{"formula": "TlInAsBr", "sg": "Fmmm", "xc": "DFT-PBEsol", "ΔEf [eV/atom]": -0.3}
{"formula": "Ti2SiN4", "sg": "Cc", "xc": "PET-OMat-S (machine-learned potential)", "remark": "doubtful: it relaxed to a cell whose proportions differ from the given one's by over 8%", "ΔEf [eV/atom]": -1.2}
{"formula": "NbSi4C5", "sg": "Imm2", "xc": "DFT-PBEsol", "ΔEf [eV/atom]": 0.0}
{"formula": "InBPAs", "sg": "R3m", "xc": "MACE-MPA-0 (machine-learned potential)", "ΔEf [eV/atom]": 0.1}
{"formula": "SnGe3S4", "sg": "Pm", "xc": "DFT (LDA)", "remark": "doubtful: it includes the strain energy of another functional's geometry", "ΔEf [eV/atom]": -0.4}
{"formula": "Pb4GeSn3", "sg": "Cm", "xc": "MACE-MPA-0 (machine-learned potential)", "ΔEf [eV/atom]": 0.2}
{"formula": "LaScO3", "sg": "P3m1", "xc": "PW91", "remark": "doubtful: it includes the strain energy of another functional's geometry", "ΔEf [eV/atom]": -3.4}
{"formula": "ThPtSn", "sg": "F-43m", "xc": "PET-OMat-S (machine-learned potential)", "ΔEf [eV/atom]": -1.1}
{"formula": "Pb2SnS2Te", "sg": "Immm", "xc": "DFT (LDA)", "ΔEf [eV/atom]": -0.4}
{"formula": "Cd2STe", "sg": "Cm", "xc": "MS2", "remark": "doubtful: it includes the strain energy of another functional's geometry", "ΔEf [eV/atom]": -0.5}
{"formula": "NbSi2O6", "sg": "C222", "xc": "SevenNet-l3i5 (machine-learned potential)", "ΔEf [eV/atom]": -2.5}
{"formula": "L12 Ni3Pd", "xc": "DFT-PBEsol", "ΔEf [eV/atom]": 0.0}
{"formula": "AgAuCoO2", "sg": "C2/c", "xc": "PBE+U", "ΔEf [eV/atom]": -0.6}
{"formula": "LaPbAlNbO6", "sg": "F-43m", "xc": "DFT-PBE", "ΔEf [eV/atom]": -2.6}
{"formula": "Cr2CO", "sg": "P-6m2", "xc": "MS2", "remark": "doubtful: it includes the strain energy of another functional's geometry", "ΔEf [eV/atom]": -0.5}
{"formula": "ZrMoSi4", "sg": "P2", "xc": "optB88-vdW", "remark": "doubtful: it includes the strain energy of another functional's geometry", "ΔEf [eV/atom]": -0.3}
{"formula": "ScY3O6", "sg": "P-3m1", "xc": "DFT-PBE", "ΔEf [eV/atom]": -3.4}
{"formula": "Mg2LuTaO6", "sg": "P4/mmm", "xc": "DFT-r2SCAN", "ΔEf [eV/atom]": -2.6}
{"formula": "Sn2ZnO3", "sg": "P4/nmm", "xc": "SevenNet-l3i5 (machine-learned potential)", "remark": "doubtful: it includes the strain energy of another functional's geometry", "ΔEf [eV/atom]": -1.2}
{"formula": "LaCu", "sg": "Pm-3m", "xc": "r²SCAN+rVV10", "ΔEf [eV/atom]": -0.1}
{"formula": "Mg3Zn3In4N8", "sg": "C2", "xc": "DFT-PBE", "remark": "doubtful: it includes the strain energy of another functional's geometry", "ΔEf [eV/atom]": 0.0}
{"formula": "SnPtS2Se2", "sg": "P2/m", "xc": "PBE+D3(BJ)", "ΔEf [eV/atom]": -0.5}
{"formula": "NbTiSiGe", "sg": "Pm", "xc": "SevenNet-0 (machine-learned potential)", "ΔEf [eV/atom]": -0.6}
{"formula": "fluorite-type NiSi2", "xc": "SevenNet-0 (machine-learned potential)", "ΔEf [eV/atom]": -0.4, "experimental value": "formation enthalpy -87.7 kJ/mol"}